{"compound": "hydroxylated wurtzite ZnO(0001) surface with 5.6 OH per nm² in bridge sites", "system": "surface O atom (bonded to Zn, and to B of the adsorbate; accepting an H bond from O; 0.5 Å above the adsorbate-free surface's top heavy atom) beside intact adsorbed BCl3, surface concentration Γ = 0.92 nm⁻²", "method": "r2SCAN ΔSCF on r2SCAN+rVV10 geometries", "remark": "its lab check passed, but had no case like this; the slab has an unscreened polarization field; at best metastable, as a reacted form is lower; a bond of the surface opens", "relaxation contribution to the O 1s chemical shift with respect to the substrate peak [eV]": 0.98}